First-principles data

Calculations on HfO2: monoclinic HfO2 with 4 O added, structure 8c8a4b with DFT-r2SCAN yield an E_rel (start = 0) of -0.81 eV.

With r2SCAN+rVV10, we obtain for Na3YCl6 (sodium yttrium chloride) (space group #70) a crystallographic density Dx of 2.38 g/cm3 and an atomisation energy per atom of 3.92 eV per atom.

With DFT-r2SCAN, we obtain for Si: silicon with 2 B and 1 F added, and 1 Si removed, in charge state −1, structure a1487e an E_rel (start = 0) of -1.83 eV.

With DFT-HSE06, we obtain for VBO4 (space group #82) a theoretical band-gap energy of 4.55 eV.

Calculations on the (001) surface of BeGa2Se4 (space group #111) with HSE06, with the vacuum from r2SCAN+rVV10 yield a HSE06 ionisation potential (IP) for the lowest-energy facet of 6.80 eV and an electron affinity χ calculated with HSE06 of 4.41 eV.

With DFT-PBE, we obtain for ThBi2 (space group #129) a crystallographic density Dx of 11.09 g/cm3, a formation energy with respect to competing phases of -44 meV per atom, an atomisation energy per atom of 4.32 eV per atom and a density of states at the Fermi energy of 0.43 per eV per atom.

With DFT-PBE, we obtain for ThIr5 (space group P6/mmm) a total magnetic moment per atom of 0.00 μB/atom.

With DFT-r2SCAN, we obtain for TaIr (space group #51) an E_f of -0.64 eV per atom.

With DFT-r2SCAN, we obtain for the (101) surface of NiO2 (space group Pnnm) (no spin) a work function φ of 7.07 eV.

Calculations on BaBe2Si2O7 (space group #31) with DFT-HSE06 yield a theoretical band-gap energy of 7.64 eV.

With DFT-r2SCAN, we obtain for the (111) surface of LaIn3 (space group Pm-3m) a work function φ of 3.63 eV.

With PET-MAD, harmonic (on a structure that the potential relaxed and DFT didn't), we obtain for BaCu5S4 (space group Cm) a lowest Γ-point optical phonon frequency from a machine-learned potential (negative if imaginary) of 69 cm^-1, a MLIP highest zone-center phonon frequency without the non-analytical correction of 327 cm^-1, a phonon ω_min over cell-doubling q (ML potential, < 0 if imaginary) of 42 cm^-1, a wavenumber of the largest imaginary mode from a machine-learned force field (written as negative, 0 if absent) of 0 cm^-1, a maximum phonon frequency (machine-learning potential) of 337 cm^-1 and a first moment of the normalised phonon DOS from a machine-learned potential of 168 cm^-1.